Calculated properties

YHfNi [P4/nmm] by r2SCAN+rVV10 → B$_{0}$ 93 GPa
α-Bi$_{2}$O$_{2}$(SeO$_{3}$), gap: HSE06, wavelength: 589, thickness: 500 by HSE06 (with r2SCAN's spin-orbit coupling added) → calculated fundamental gap including spin–orbit effects 3.72 eV, calculated lowest direct gap minus fundamental gap (SOC included) 0.10 eV
Ba2GaPbN [P21/m] by Boltzmann equation in r2SCAN+rVV10 (remark: without scattering by electrons; metallic, and in good metals electrons carry most of the heat; the lattice part leaves out scattering by electrons, so may be too high) → ratio of maximum to minimum directional lattice thermal conductivity at 300 K from the Boltzmann transport equation with the r2SCAN functional 1.87, 300 K lattice thermal conductivity (LTC) in the lowest-κ direction from r2SCAN Boltzmann transport calculations 1.11 W m⁻¹ K⁻¹, Tr(κ$_{L}$)/3 at 300 K from DFT (r2SCAN) and the Boltzmann transport equation 1.57 W m⁻¹ K⁻¹
Ti$_{2}$BC [Cmcm] by DFT-r2SCAN → magnetic moment per atom 0.0 μB per atom
MgHfAl$_{4}$ [F$\bar{4}$3m] by DFT-r2SCAN → B$_{0}$ 98 GPa
Ba5Nb2O10 [Cmc21] by r2SCANh (remark: without LO-TO splitting) → highest optical phonon frequency at Γ 806 cm⁻¹
Sr$_{4}$In$_{3}$Ge [Pmm2] by DFT-r2SCAN → modulus of rigidity (G) 21 GPa, Young's modulus (Y) 52 GPa
Ba$_{6}$ZrO$_{8}$ [Fm$\bar{3}$m] by r2SCAN+rVV10 → maximum acousto-optic figure of merit M$_{2}$ for longitudinal waves 1.34 10⁻¹⁵ s³/kg, max. Brillouin FOM (n⁷p²/ρv) 54.9 10⁻⁹ m² s/kg, pressure derivative of the average refractive index (dn/dP) 2.46 10⁻³ per GPa, maximum stress-optic coefficient 5.03 per TPa
Sc$_{3}$SeS$_{2}$ [P$\bar{3}$m1] by DFT-r2SCAN → reflectance difference between polarizations at 555 nm 5 points
YAlO$_{3}$ perovskite, element: O, hole: whole by r2SCAN, with a whole hole → first inflection point of the O K-edge with a full core hole 533.9 eV, full-core-hole first-peak position in O 1s XAS 536.1 eV, absorption cross-section at the first O K-edge peak with a full core hole 1.010 Mb, energy of the strongest O K-edge peak (full core hole) 542.1 eV
BaZnOS [Cmcm], gap: HSE06, wavelength: 589, thickness: 500 by r2SCAN with independent particles and HSE06's gap, at 589 nm → sub-direct-gap refractive index n(589 nm) 2.21, refractive-index anisotropy Δn at 589 nm (when below the direct energy gap) 0.176
LuFeC2 [Amm2] by DFT-r2SCAN (remark: the magnetic order is undecided) → site magnetic moment (max.) 1.68 μ_B, μ$_{0M}$ 0.43 T, abs((N_↑ − N_↓)/(N_↑ + N_↓)) at E$_{F}$ 54 %, magnetic energy difference ΔE = E$_{other}$ − E$_{FM}$ (lowest-energy other order) 4 meV per magnetic atom
AgCu$_{2}$PS$_{4}$ [I$\bar{4}$], (101) surface by DFT-r2SCAN (remark: may be polar) → surface energy σ 0.5 J m⁻²
Pb(OH)I [Pnma] by DFT-r2SCAN → modulus of rigidity (G) 11 GPa, Young's modulus (Y) 29 GPa
Fe$_{2}$Co$_{3}$Ga [P$\bar{3}$m1], (10$\bar{1}$4) surface by DFT-r2SCAN → work function φ 4.8 eV
DyNbO$_{4}$ [I4$_{1}$/a] by BSE on r2SCAN → oxygen K-edge XANES linear dichroic signal 0.79 Mb, BSE core-exciton binding energy of the first O K-edge peak 2.0 eV